Computed values

Q: What does r2SCAN+D3(BJ) give for a sheet of InTe (two layers, parallel, Te over Te)?
A: The binding energy of the two layers is 0.136 J/m².

Q: What does PET-OMat-S+D3(BJ) (machine-learned potential) give for an atomically thin sheet of Bi2SSe2 (bilayer, parallel stacking, Se over Bi)?
A: The binding energy of the two layers is 0.318 J/m².

Q: What does PET-MAD-S 1.6+D3(BJ) (machine-learned potential) give for a sheet of PtS2 (two layers, parallel, S over S)?
A: The binding energy of the two layers is 0.224 J/m².

Task: estimate the r2SCAN+D3(BJ) result for an atomically thin sheet of Sb2Se2Te (bilayer, parallel stacking, Se over Te).
Answer: binding energy of the two layers 0.330 J/m²

Q: What does PBE+D4 give for an atomically thin sheet of Bi2Se3 (bilayer, parallel stacking, Se above subsurface Se)?
A: The binding energy of the two layers is 0.413 J/m².

Task: estimate the PET-OMat-S+D3(BJ) (machine-learned potential) result for an atomically thin sheet of MoSe2 (2L, parallel orientation, Se eclipsing Se).
Answer: binding energy of the two layers 0.370 J/m²

Q: What does LDA give for an atomically thin sheet of Ga2TeSe (bilayer, 180° twist, Te above a hollow site)?
A: The binding energy of the two layers is 0.163 J/m².

Q: What does PBE+D3(BJ) give for an atomically thin sheet of BiSbSeTe2 (bilayer, parallel stacking, Te over Sb)?
A: The binding energy of the two layers is 0.382 J/m².

Q: What does SevenNet-l3i5+D3(BJ) (machine-learned potential) give for an atomically thin sheet of SnS2 (bilayer, parallel stacking, S over Sn)?
A: The binding energy of the two layers is 0.316 J/m².

Q: What does PBE+D3(BJ) give for an atomically thin sheet of BiInPBr (bilayer, parallel stacking, Bi over Br)?
A: The binding energy of the two layers is 0.297 J/m².

Task: estimate the PBE+D3(BJ) result for a sheet of GaS (two layers, turned 180°, S over Ga).
Answer: binding energy of the two layers 0.277 J/m²

Task: estimate the PET-MAD-S 1.6+D3(BJ) (machine-learned potential) result for an atomically thin sheet of WS2 (2L, parallel orientation, S eclipsing S).
Answer: binding energy of the two layers 0.309 J/m²

Task: estimate the PBE+D3(BJ) result for an atomically thin sheet of Bi2SeTe2 (2L, parallel orientation, Te eclipsing Te).
Answer: binding energy of the two layers 0.432 J/m²

Task: estimate the PBE+D3(BJ) result for an atomically thin sheet of WSeTe (bilayer, one layer rotated by 180°, Se directly above Te).
Answer: binding energy of the two layers 0.392 J/m²

Q: What does LDA give for an atomically thin sheet of VPO3 (bilayer, parallel stacking, O above subsurface O) (remark: doubtful: it includes the strain energy of another functional's geometry)?
A: The binding energy of the two layers is -1.397 J/m².

Q: What does PET-OMAD-S+D3(BJ) (machine-learned potential) give for a sheet of CdCl2 (two layers, parallel, Cl over Cd)?
A: The binding energy of the two layers is 0.262 J/m².